| crystal | symmetry | theory | remark | result |
|---|---|---|---|---|
| LiNbIrGa | F-43m | BEEF-vdW | - | directionally averaged hole effective mass (harmonic mean) 0.251 m₀ |
| Cu2CdGeSeS3 | P1 | DFT-PBEsol | doubtful: the gap is so narrow that the bands may be inverted | directionally averaged hole effective mass (harmonic mean) 0.388 m₀ |
| ordered Mg0.5Cd0.5Se0.5Te0.5 | R3m | DFT-r2SCAN | - | directionally averaged hole effective mass (harmonic mean) 0.314 m₀ |
| BaHN | I4mm | PBEsol+D3(BJ) | - | directionally averaged hole effective mass (harmonic mean) 0.734 m₀ |
| SrLa2TiO6 | R-3 | r²SCAN+rVV10 | - | directionally averaged hole effective mass (harmonic mean) 1.554 m₀ |
| LiAlTe2 | I4/mcm | DFT (LDA) | doubtful | directionally averaged hole effective mass (harmonic mean) 0.395 m₀ |
| HfLi2Na2O4 | C2/m | TASK | doubtful | directionally averaged hole effective mass (harmonic mean) 1.624 m₀ |
| Al3P2As | Pmm2 | DFT-PBEsol | - | directionally averaged hole effective mass (harmonic mean) 0.413 m₀; modulus of rigidity (Hill average) 43.62 GPa; VRH-averaged elastic modulus E 111.1 GPa; isotropic Poisson ratio (VRH) 0.274; empirical-model Hv 6.586 GPa |
| Co3IrSb4Te4 | R3 | LDA+U | doubtful: the gap is so narrow that the bands may be inverted | directionally averaged hole effective mass (harmonic mean) 0.250 m₀ |
| PtAs2 | C2/c | DFT (LDA) | doubtful | directionally averaged hole effective mass (harmonic mean) 0.942 m₀ |
| SnSi3GeO9 | C2 | HISS | doubtful | directionally averaged hole effective mass (harmonic mean) 3.398 m₀ |
| AlCdAuS3 | Cm | r²SCAN+SOC | doubtful | directionally averaged hole effective mass (harmonic mean) 0.397 m₀ |